Computed values

compound, space group, system, theory, remark, result
amorphous Ga-Zn-O with Ga:Zn = 1:5, -, "O vacancy holding one H (charge 0; as H on metal; the missing O was bonded to 5 Zn; nearest metals Zn at 2.0 Å, Zn at 2.2 Å, Zn at 2.2 Å, Zn at 2.4 Å and Zn at 2.4 Å)", HSE06 on r2SCAN geometries, not checked against measurements; a learned potential made the glass; it may ionize in a larger cell; this form is never the stable one in HSE06, "rms width of the whole ESR spectrum from In, Ga and H hyperfine coupling 5.8 mT; residual In, Ga and H hyperfine-induced ESR width without the dominant nucleus (SD of the full spectrum about its centre) 1.5 mT; fractional spin participation ratio in a supercell of approximately 150 atoms 0.049"
first transition state in the aqueous oxidation of the Si-Si bond of SiH2(OH)-Si(GeH3)3 (a cluster model of SiGe) by H2O2, -, "3 further explicit waters, etchant at 1 mol/L, multistep oxidation; at this point: Si-O forms and 2 H transfers", ωB97M-V/SMD//B3LYP-D4, -, WBI of the Si–Si bond to the leaving group 0.88; IAO charge on the central Si atom 0.92 e; IAO charge on the leaving Si -0.11 e; Wiberg bond index of the forming Si–O bond 0.43
amorphous InGaZnO4 of low density (5.53 g/cm³), -, "O atom (bonded to 3 In and 1 Zn; 3.23 Å from the defect) at an O vacancy (charge +2; the missing O was bonded to 2 In and 1 Zn; nearest metals In at 2.2 Å, In at 2.4 Å, Zn at 2.6 Å, Zn at 3.7 Å and Zn at 3.7 Å)", LAK on r2SCAN geometries, such values missed their lab check; a learned potential made the glass, C_Q (e²qQ/h) of ¹⁷O -0.94 MHz
orthorhombic HfO2, Pca2_1, "C_O center, charge -1, spin 1/2, on the O site with 4 Hf at a mean 2.18 Å, about C1 symmetry, nucleus: Hf with 6 O at 2.04 to 2.28 Å and 1 C at 2.19 Å, 2.19 Å from the atom with the most spin", DD-PBE0 on HSE06 geometries, the electron may be partly the host's own; the isotropic part lacks core polarization, Hf-177 isotropic HFCC 60.3 MHz; dipolar ¹⁷⁷Hf hyperfine coupling constant T (A∥ = a_iso + 2T) 7.44 MHz
an isolated pair of neutral Na and La atoms, -, "lowest electronic state found, relative to the separate atoms", scalar-relativistic r2SCAN, not checked against measurements, energy relative to the separated atoms at R = 0.5 Å 1142.1 eV; energy relative to the separated atoms at R = 0.6 Å 672.9 eV; energy relative to the separated atoms at R = 0.7 Å 408.1 eV; energy relative to the separated atoms at R = 0.8 Å 248.9 eV
*Mo(C6H6)2 → *Mo(C6H6) + *C6H6 on the Si-terminated (110) facet of Mo3Si, -, -, optB88-vdW//rev-vdW-DF2, this method puts whole depositions too far uphill, "reaction energy relative to isolated adsorbed species, without coadsorbate interactions -2.18 eV"
gaseous GaCl(NMe2), -, name: chloro(dimethylamido)gallium, binary-encounter-Bethe (BEB) theory on Hartree-Fock orbitals with an ωB97M-V threshold, not checked against measurements, electron-impact total ionization cross section (TICS) at 10 eV 0.217 Å²; electron-impact total ionization cross section (TICS) at 12 eV 0.688 Å²; electron-impact total ionization cross section (TICS) at 15 eV 2.05 Å²; electron-impact total ionization cross section (TICS) at 20 eV 5.05 Å²; electron-impact total ionization cross section (TICS) at 30 eV 9.28 Å²; electron-impact total ionization cross section (TICS) at 50 eV 12.8 Å²
monoclinic HfO2(001) between TaN(001) electrodes, -, model's 20 Ta atoms bonded to six N in the electrode in a stack, PBEsol on r2SCAN geometries, "atoms' shifts narrowly missed their lab check; one small model of the interface; the stack has a lower, rebuilt form", average initial-state shift of the tantalum 4f binding energy with respect to its mean value inside the electrode -0.05 eV; min. initial-state Ta 4f BE shift vs. the mean BE inside the electrode -0.48 eV; highest tantalum 4f core-level binding-energy shift (initial state) from the average over the interior of the electrode 0.37 eV
Al_Hf in the Pt(111)/a-HfO2/Pt(111) stack, -, "9.0 Å from the electrode's outer plane at interface 2, in the amorphous HfO2, at a site bonded to 7 O, 9.9×10¹³ per cm²", LAK, one site in one model; the defect moves or rebonds away from this site; includes a wider rearrangement of the stack; run without spin; not checked against measurements, "formation energy at the electrode's Fermi level, against fcc Al and hcp Hf 4.16 eV"
reaction Mo(CH2CHCH2)Cp(CO)2* → Mo(cyclo[CCHCHCHCH])(CH2CHCH2)(CO)2* + H* on Mo(110) precovered with 1.7 (Cp) per nm², -, 1.75 nm² cell, optB88-vdW//rev-vdW-DF2, the same calculation in rev-vdW-DF2 missed its lab check on clean surfaces' barriers, "Ea,app (from the gas-phase reactant) -3.48 eV; ΔΔE_TS (covered − clean, each vs. gas phase) 0.32 eV"
polar orthorhombic Pca2₁ ZrO2 with La on an Zr site paired with a vacant O site at the 180° domain wall on (100), -, "with the tetragonal pattern kept and the polar layers in register, charge +1, defect at (0, 0, 0) and (0.25, -0.25, 0.25) of the non-polar parent's cell, 3-fold O site, one defect per 51 Å² of wall", r2SCAN+rVV10, the defect changes its form as the wall passes, d_min(La) in the preferred domain 2.19 Å; Bader charge on La in the energetically favored domain 2.11 e
one added water molecule (whole or as two hydroxyls) in amorphous In-Ga-Zn oxide (In:Ga:Zn = 1:1:2), -, "at a site beside a void where it rests at charge 0 as two hydroxyls, with O bonded to Ga at 1.88 Å, In at 2.18 Å, and O bonded to Zn at 1.99 Å, Ga at 2.06 Å, Zn at 2.09 Å, Fermi level at the conduction band minimum, against water vapour", HSE06, "a learned potential made the glass; not checked against measurements, and a related check on crystals missed; without dispersion; one site in one model", "defect formation energy, q = 0 -0.47 eV"